Simulation summary

Within r2SCAN+SOC, InAlPSb (No. 160) (remark: doubtful: it includes the strain energy of another functional's geometry) is found to have a ΔEf of -0.3 eV/atom.
Y2Rh3Si (R-3m) was studied in HSE, where its ΔEf equals -1.2 eV/atom.
Within DFT-LDA, stannite copper cadmium tin sulfide (No. 121) is found to have a ΔEf of -0.5 eV/atom.
Within HSE, TiNbCN (No. 51) (remark: doubtful: it includes the strain energy of another functional's geometry) is found to have a ΔEf of -1.1 eV/atom.
Within rSCAN, TiOs2Pb (No. 225) is found to have a ΔEf of 0.1 eV/atom.
AgAu2PS4 (No. 121) was studied in PET-OMat-S+D3(BJ) (machine-learned potential), where its ΔEf equals -0.1 eV/atom.
Ag2In2TeSe3 (C2) was studied in GGA-PBEsol, where its ΔEf equals -0.3 eV/atom.
Within PET-MAD-S 1.6 (machine-learned potential), RuCu3 (Pmmm) is found to have a ΔEf of 0.2 eV/atom.
Hf2ScCu3Al6 (C2/m) was studied in PET-MAD-S 1.6 (machine-learned potential), where its ΔEf equals -0.4 eV/atom.
Hf4Nb4NiPd3 (No. 107) was studied in r²SCAN, where its ΔEf equals -0.4 eV/atom.
Sr2Ag4Ga2SnSi (No. 5) was studied in r²SCAN, where its ΔEf equals -0.3 eV/atom.
Within DFT-LDA, YTaC2 (No. 166) is found to have a ΔEf of -0.6 eV/atom.